[r2SCAN+rVV10] LaZnInTe₃ (space group P2₁/m, #11): Zn NQCC (absolute value) = 1.63 MHz, position of the highest-frequency peak in the zinc NQR spectrum = 0.447 MHz, electric field gradient Vzz at In = 2.94 ×10²¹ V/m², asymmetry parameter of the electric field gradient at In = 0.13, In NQCC (absolute value) = 54.9 MHz, position of the highest-frequency peak in the indium NQR spectrum = 9.14 MHz
[r2SCAN+U+rVV10] RbLiMnCl4 (space group P21/m): electron effective mass along b = 2.8 m₀, effective mass of electrons along the crystallographic a axis = 7.3 m₀
[r2SCAN+rVV10] NaLiPbSe2 (space group C2/m): average Bader volume per Na atom = 10.2 Å3, average Bader volume per Li atom = 3.5 Å3, average Bader volume per Pb atom = 30.1 Å3, average Bader volume per Se atom = 41.1 Å3
[r2SCAN+rVV10] Na3InSb2 (space group P21/c): E_hull = 0.0 meV atom⁻¹, cohesive energy per atom = 2.45 eV per atom, mass density = 4.21 g cm⁻³, ΔEf with SOC = -0.515 eV per atom
[r2SCAN] SrRh₄Zn₈ (space group I4/mmm, #139): volume-specific absorption cross-section σ_abs/V of a small sphere in H₂O (400–700 nm) = 22 μm²/μm³, volume-specific absorption cross-section σ_abs/V of a small sphere in H₂O (700–1350 nm) = 5.6 μm²/μm³
[r2SCAN] NbZnAl2 (space group P4/mmm): number of electrons in occupied 4d states per Nb atom = 4.9, occupied Nb 4d band centre relative to EF = -2.85 eV, number of electrons in occupied 3d states per Zn atom = 9.9, occupied Zn 3d band centre relative to EF = -8.19 eV, number of electrons in occupied 3p states per Al atom = 2.3, occupied Al 3p band centre relative to EF = -4.38 eV
[r2SCAN] CsKReF6 (space group P-31c): ΔEf = -2.74 eV per atom
[r2SCAN] LaPt₂ (space group P6/mmm, #191): Re εr at 633 nm wavelength = 18, ε″(633 nm) = 24